We ran r2SCAN-D4/SMD//B3LYP-D4 with 12 explicit outer waters on the complexation equilibrium [Cu(H2O)6]²⁺ + CH2N5⁻ ⇌ [Cu(CH2N5)(H2O)5]⁺ + H2O in water (ligand, in any protonation state: 5-aminotetrazolate) (remark: the same calculation in ωB97M-V/SMD missed its lab check; the method's mean absolute error on like measurements is 1.9 log units; a structure keeps a stray imaginary mode) and found that its log10 of the stability constant at 25 °C is 6.0.
When the complexation equilibrium [Zn(H2O)6]²⁺ + CH3O3S⁻ ⇌ [Zn(CH3O3S)(H2O)5]⁺ + H2O in water (ligand, in any protonation state: methanesulfonate) is calculated with ωB97M-V/SMD//B3LYP-D4 with no outer waters (remark: this method missed its lab check; the method's mean absolute error on like measurements is 8.1 log units), the log10 of the stability constant at 25 °C is 1.5 and the standard Gibbs free energy of reaction at 25 °C is -8.6 kJ mol⁻¹.
We ran ωB97M-V/SMD//B3LYP-D4 with no outer waters on the aqueous equilibrium [Zn(H2O)6]²⁺ + C3H3N2⁻ ⇌ [Zn(C3H4N2)(OH)(H2O)3]⁺ + 2 H2O (ligand, in any protonation state: imidazole) (remark: this method missed its lab check; the method's mean absolute error on like measurements is 8.1 log units) and found that its log10 of the stability constant at 25 °C is 13.5 and its standard Gibbs free energy of reaction at 25 °C is -76.8 kJ mol⁻¹.
We ran r2SCAN-D4/SMD//B3LYP-D4 with 12 explicit outer waters on the aqueous equilibrium [In(C3H4N2)(H2O)5]³⁺ + C3H4N2 ⇌ [In(C3H4N2)2(H2O)4]³⁺ + H2O (ligand, in any protonation state: pyrazole) (remark: the same calculation in ωB97M-V/SMD missed its lab check; the method's mean absolute error on like measurements is 1.9 log units) and found that its log10 of the stability constant at 25 °C is 1.9.
We ran ωB97M-V/C-PCM//B3LYP-D4 with no outer waters on the aqueous equilibrium [SnF2(H2O)] + F⁻ ⇌ [SnF3]⁻ + H2O (remark: the same calculation in ωB97M-V/SMD missed its lab check) and found that its log10 of the stability constant at 25 °C is 18.8.
We ran ωB97M-V/SMD//B3LYP-D4 with 12 explicit outer waters on [Pb(NH2OH)(H2O)5]²⁺(aq) + NH2OH(aq) ⇌ [Pb(NH2OH)2(H2O)4]²⁺(aq) + H2O (ligand, in any protonation state: hydroxylamine) (remark: this method missed its lab check; the method's mean absolute error on like measurements is 1.8 log units) and found that its log10 of the stability constant at 25 °C is 0.6 and its standard Gibbs free energy of reaction at 25 °C is -3.6 kJ mol⁻¹.
When the binding of C6H5O7³⁻ to [Cu(H2O)6]²⁺ in water to give [Cu(C6H5O7)(H2O)3]⁻ and 3 H2O (ligand, in any protonation state: citrate) is calculated with PBE0-D3(BJ)/SMD//B3LYP-D4 with 12 explicit outer waters (remark: the same calculation in ωB97M-V/SMD missed its lab check; the method's mean absolute error on like measurements is 2.2 log units), the log10 of the stability constant at 25 °C is 15.9.
When the formation of [FeBr(H2O)5]²⁺ from [Fe(H2O)6]³⁺ and Br⁻ in aqueous solution with release of H2O is calculated with ωB97M-V/C-PCM//B3LYP-D4 with no outer waters (remark: the same calculation in ωB97M-V/SMD missed its lab check), the log10 of the stability constant at 25 °C is 13.0.
When the ligand substitution [Ru(H2O)6]²⁺ + C2H7NO ⇄ [Ru(C2H7NO)(H2O)4]²⁺ + 2 H2O in aqueous medium (ligand, in any protonation state: ethanolamine) is calculated with ωB97M-V/SMD//B3LYP-D4 with 12 explicit outer waters (remark: this method missed its lab check; the method's mean absolute error on like measurements is 1.8 log units; a structure keeps a stray imaginary mode), the log10 of the stability constant at 25 °C is 10.1 and the standard Gibbs free energy of reaction at 25 °C is -57.9 kJ mol⁻¹.
We ran ωB97M-V/SMD//B3LYP-D4 with no outer waters on the aqueous ligand exchange [Fe(H2O)6]³⁺ + C2H2O2S²⁻ → [Fe(C2H2O2S)(H2O)4]⁺ + 2 H2O (ligand, in any protonation state: thioglycolate) (remark: this method missed its lab check; the method's mean absolute error on like measurements is 8.1 log units; a ligand is largely a radical, so the oxidation state is only formal) and found that its log10 of the stability constant at 25 °C is 40.7 and its standard Gibbs free energy of reaction at 25 °C is -232.4 kJ mol⁻¹.
When the reaction [Ru(H2O)6]³⁺ + C2H3O2⁻ ⇌ [Ru(C2H3O2)(H2O)5]²⁺ + H2O in aqueous solution (ligand, in any protonation state: acetate) is calculated with r2SCAN-D4/SMD//B3LYP-D4 with no outer waters (remark: the same calculation in ωB97M-V/SMD missed its lab check; the method's mean absolute error on like measurements is 8.8 log units), the log10 of the stability constant at 25 °C is 18.5.
When the aqueous equilibrium [Ru(C3H4N2)(H2O)5]³⁺ + C3H4N2 ⇌ [Ru(C3H4N2)2(H2O)4]³⁺ + H2O (ligand, in any protonation state: imidazole) is calculated with LC-ωPBE-D3(BJ)/SMD//B3LYP-D4 with no outer waters (remark: the same calculation in ωB97M-V/SMD missed its lab check; the method's mean absolute error on like measurements is 8.8 log units), the log10 of the stability constant at 25 °C is 12.4.
When the aqueous ligand exchange [In(H2O)6]³⁺ + C7H3NO4²⁻ → [In(C7H3NO4)(H2O)4]⁺ + 2 H2O (ligand, in any protonation state: dipicolinate) is calculated with PBE0-D3(BJ)/SMD//B3LYP-D4 with 12 explicit outer waters (remark: the same calculation in ωB97M-V/SMD missed its lab check; the method's mean absolute error on like measurements is 2.2 log units; a structure keeps a stray imaginary mode), the log10 of the stability constant at 25 °C is 16.2.
We ran PBE0-D3(BJ)/SMD//B3LYP-D4 with 12 explicit outer waters on the reaction [ZnF(H2O)5]⁺ + F⁻ ⇌ [ZnF2(H2O)4] + H2O in aqueous solution (remark: the same calculation in ωB97M-V/SMD missed its lab check; the method's mean absolute error on like measurements is 2.2 log units) and found that its log10 of the stability constant at 25 °C is -0.8.
When the aqueous equilibrium [Pb(HO2)(H2O)4]⁺ + HO2⁻ ⇌ [Pb(HO2)(H2O2)(OH)] + 3 H2O (ligand, in any protonation state: peroxide) is calculated with ωB97M-V/SMD//B3LYP-D4 with no outer waters (remark: this method missed its lab check; the method's mean absolute error on like measurements is 8.1 log units), the log10 of the stability constant at 25 °C is 11.7 and the standard Gibbs free energy of reaction at 25 °C is -66.5 kJ mol⁻¹.
We ran r2SCAN-D4/SMD//B3LYP-D4 with 12 explicit outer waters on the aqueous equilibrium [Cu(H2O)6]²⁺ + C3H3NS ⇌ [Cu(C3H3NS)(H2O)5]²⁺ + H2O (ligand, in any protonation state: thiazole) (remark: the same calculation in ωB97M-V/SMD missed its lab check; the method's mean absolute error on like measurements is 1.9 log units) and found that its log10 of the stability constant at 25 °C is 3.5.
We ran PBE0-D3(BJ)/SMD//B3LYP-D4 with no outer waters on the reaction [Ru(H2O)6]³⁺ + HO2⁻ ⇌ [Ru(HO2)(H2O)5]²⁺ + H2O in aqueous solution (ligand, in any protonation state: peroxide) (remark: the same calculation in ωB97M-V/SMD missed its lab check; the method's mean absolute error on like measurements is 8.8 log units) and found that its log10 of the stability constant at 25 °C is 31.1.
We ran ωB97M-V/SMD//B3LYP-D4 with no outer waters on the aqueous equilibrium [Ru(H2O)6]³⁺ + NH3 ⇌ [Ru(NH3)(H2O)5]³⁺ + H2O (remark: this method missed its lab check; the method's mean absolute error on like measurements is 8.1 log units) and found that its log10 of the stability constant at 25 °C is 12.1 and its standard Gibbs free energy of reaction at 25 °C is -69.0 kJ mol⁻¹.
We ran ωB97M-V/SMD//B3LYP-D4 with no outer waters on the binding of I⁻ to [AgI(H2O)] in water to give [AgI2]⁻ and H2O (remark: this method missed its lab check; the method's mean absolute error on like measurements is 8.1 log units) and found that its log10 of the stability constant at 25 °C is 9.7 and its standard Gibbs free energy of reaction at 25 °C is -55.3 kJ mol⁻¹.
We ran ωB97M-V/SMD//B3LYP-D4 with 12 explicit outer waters on the aqueous equilibrium [Ru(H2O)6]³⁺ + C4H4O5²⁻ ⇌ [Ru(C4H4O5)(H2O)4]⁺ + 2 H2O (ligand, in any protonation state: L-malate) (remark: this method missed its lab check; the method's mean absolute error on like measurements is 1.8 log units) and found that its log10 of the stability constant at 25 °C is 11.2 and its standard Gibbs free energy of reaction at 25 °C is -63.9 kJ mol⁻¹.
We ran ωB97M-V/C-PCM//B3LYP-D4 with no outer waters on the aqueous equilibrium [TaF6]⁻ + F⁻ ⇌ [TaF7]²⁻ (remark: the same calculation in ωB97M-V/SMD missed its lab check) and found that its log10 of the stability constant at 25 °C is 7.7.
We ran ωB97M-V/SMD//B3LYP-D4 with no outer waters on the aqueous equilibrium [Fe(H2O)6]²⁺ + C2H4O7P2⁴⁻ ⇌ [Fe(C2H4O7P2)(H2O)4]²⁻ + 2 H2O (ligand, in any protonation state: 1-hydroxyethane-1,1-diphosphonate) (remark: this method missed its lab check; the method's mean absolute error on like measurements is 8.1 log units) and found that its log10 of the stability constant at 25 °C is 28.1 and its standard Gibbs free energy of reaction at 25 °C is -160.3 kJ mol⁻¹.
When the aqueous equilibrium [Bi(H2O)8]³⁺ + C2H2N3⁻ ⇌ [Bi(C2H3N3)(OH)(H2O)6]²⁺ + H2O (ligand, in any protonation state: 1,2,4-triazole) is calculated with r2SCAN-D4/SMD//B3LYP-D4 with 12 explicit outer waters (remark: the same calculation in ωB97M-V/SMD missed its lab check; the method's mean absolute error on like measurements is 1.9 log units), the log10 of the stability constant at 25 °C is 9.4.
We ran r2SCAN-D4/SMD//B3LYP-D4 with no outer waters on [Cu(H2O)6]²⁺(aq) + CH4N2S(aq) ⇌ [Cu(CH4N2S)(H2O)5]²⁺(aq) + H2O (ligand, in any protonation state: thiourea) (remark: the same calculation in ωB97M-V/SMD missed its lab check; the method's mean absolute error on like measurements is 8.8 log units; a structure keeps a stray imaginary mode) and found that its log10 of the stability constant at 25 °C is 5.1.